harmonic transition-state theory on RPBE//rev-vdW-DF2 run on loss of one Cl from adsorbed Mo((CH3)3CN)2Cl2 to give adsorbed Mo((CH3)3CN)2Cl and an adsorbed Cl atom on Mo(110) carrying 14.3 Al per nm², 1.75 nm² cell (remark: an adsorbed state may be short-lived; it may split as it lands; may be too fast, as any rise to the separated fragments isn't counted) finished: base-10 logarithm of the forward reaction rate constant in s⁻¹ at 200 °C = 13.0, base-10 logarithm of the forward reaction rate constant in s⁻¹ at 300 °C = 13.1, base-10 logarithm of the forward reaction rate constant in s⁻¹ at 400 °C = 13.1
rev-vdW-DF2//r2SCAN+rVV10 run on fluorinated (-111) facet of m-ZrO2 carrying 18.0 F per square nanometre, reaction Zr* + 4 F* + 4 HCl(g) → Zr vacancy + ZrCl4(g) + 4 HF(g) at a top Zr atom (originally bonded to 6 F; already out on the surface, 6.4 Å from its lattice site), in a rebuilt form of the surface, 1.33 nm² cell (remark: r2SCAN+rVV10 missed its lab check on which materials etch; the surface has many rebuilt forms, and lower ones may exist; the surface is metastable, as it has a lower form) finished: total reaction energy per atom removed = 2.90 eV
LC-ωPBE-D3(BJ)/SMD//B3LYP-D4 run on Si(CH3)(OH)2-NHSiH3 + NH4⁺/F⁻ (aqueous Si–N cleavage, SiCN cluster model), 3 further explicit waters, etchant at 1 mol/L, its parts already together, associative path (remark: this method missed its lab check; the change with temperature is unreliable; ωB97M-V's Si-N barriers are far below those from measured etch rates) finished: log₁₀(k_TST/s⁻¹) per bond (80 °C, [preassociated etchant] = 1 M) = 1.8
DFT (r2SCAN) run on zinc-blende-type Zn0.67Mg0.33O alloyed with Ga, with cation-site fractions of 4.17% Ga and 2.08% compensating vacancies, stress-free, one quasi-random Zn29Mg16Ga2O48 cell (remark: not checked against measurements) finished: unit-cell parameter a = 4.555 Å
rev-vdW-DF2 run on bond cleavage in adsorbed SiCl2F yielding SiClF* + Cl* on the Mo/Si termination of tetragonal MoSi2(110) (remark: not checked against measurements) finished: reaction energy E_rxn, non-interacting separate adsorbates = -0.10 eV
ωB97M-V//ωB97X-D3(BJ) run on gaseous Fe(CO)3(PF3), name: tricarbonyl(trifluorophosphine)iron (remark: not checked against measurements; far from the other functionals; a ground state's spin is unsure) finished: vertical ionisation energy (VIE) = 8.05 eV
RPBE//rev-vdW-DF2 run on RhCp(CO)2 adsorbed on Rh(211) precovered with 7.9 O per nm², 1.78 nm² cell (remark: the same calculation in rev-vdW-DF2 missed its lab check on clean surfaces; the layer rearranges into a higher form than its reference, and a lower one may exist; an adsorbate's ring lies on the surface, and has nearly left its metal) finished: chemisorption or physisorption energy (negative if bound) = 0.44 eV
DFT (r2SCAN) run on h-BN (P6_3/mmc), complex formed by a substitutional C impurity at the N site and a substitutional Al impurity at the B site, at the measured lattice, charge +1 finished: Bader effective charge of an individual B atom at a distance of 3.1 Å from the defect center = 2.21 e, mean Bader charge per atom for 2 N atoms lying 3.4 Å from the defect center = -2.15 e, mean Bader charge per atom for 2 B atoms lying 3.4 Å from the defect center = 2.21 e, mean Bader charge per atom for 2 N atoms lying 3.6 Å from the defect center = -2.21 e
HSE06 on r2SCAN geometries run on an extra Sr atom in phosphosilicate glass with one P to eight Si, charge 0, mean over cells' lowest sites (remark: not checked against measurements; the glass is a bond-switching model) finished: solution energy relative to an isolated Sr atom = -3.58 eV
PBEsol at r2SCAN's lattice run on wurtzite ZnO (P6_3mc), substitutional Al impurity at the Zn site, charge +1, C3v symmetry, local vibrational mode: the 2nd highest of 5, mainly a stretch of O-Al (remark: its lab check passed, but had no case like this) finished: harmonic frequency ω = 659 1/cm
r2SCAN+rVV10 run on Ge(111), with one F on each top Ge atom, etch step (*Ge)2GeF2 + H2O(g) → (*Ge)GeF2(OH) + *GeH (H2O breaking the Ge-Ge back bond; once the site has reacted with 1 F2), 1.25 nm² cell (remark: an adsorbed atom starts beneath the surface; its k-points omit Γ, so the gap may be too wide) finished: HOMO level of the slab before the etch step (E_vac = 0) = -7.59 eV, energy of the lowest unoccupied state of the initial slab, referenced to vacuum = -6.09 eV
binary-encounter-Bethe (BEB) theory on Hartree-Fock orbitals with an ωB97M-V threshold run on gaseous Mg(EtCp)(NH2), name: amido(ethylcyclopentadienyl)magnesium (remark: not checked against measurements) finished: position of the maximum in the electron ionisation cross-section = 72 eV
PBEsol ΔSCF on r2SCAN geometries run on cubic Y2O3 (Ia-3), complex formed by a substitutional Al impurity at the Y site and a substitutional Al impurity at the Y site, charge 0, on the Y site with 6 O at 2.25 to 2.33 Å and the Y site with 6 O at 2.28 Å, atom: O with 1 Al at 1.86 Å and 2 Y at 2.21 to 2.26 Å, 1.9 Å from the defect (remark: such values missed their lab check) finished: change in oxygen 1s binding energy from its perfect-crystal value = -0.44 eV
CCSD(T)//ωB97X-D3(BJ) run on gaseous AsMe2(OtBu), name: (tert-butoxy)dimethylarsine (remark: not checked against measurements) finished: vertical ionisation energy (VIE) = 8.59 eV, adiabatic ionization energy (AIE) = 8.00 eV
PBEsol ΔSCF on r2SCAN+rVV10 geometries run on pristine Si0.5Ge0.5(100) with buckled dimers in a p(2×2) arrangement, Cl atom (bonded to Si, and to Si of the surface) of intact adsorbed SiMe3Cl, coverage 0.82 per nm² (remark: its lab check passed, but had no case like this; one random arrangement of the alloy; at best metastable, as a reacted form is lower) finished: EB(Cl 2p3/2) (adsorbate-free surface E_vac = 0, calibrated to one experimental line) = 205.09 eV
HSE06 on r2SCAN geometries run on amorphous oxide of Ga and Zn in the atomic ratio 5:1, O atom (bonded to 2 Ga and 1 Zn; 3.11 Å from the defect) at an O vacancy (charge +2; the missing O was bonded to 3 Ga; nearest metals Ga at 1.8 Å, Ga at 1.9 Å, Ga at 2.6 Å, Ga at 3.2 Å and Ga at 3.3 Å) (remark: such values missed their lab check; a learned potential made the glass; includes a lasting rearrangement of the glass) finished: ¹⁷O C_Q = 5.36 MHz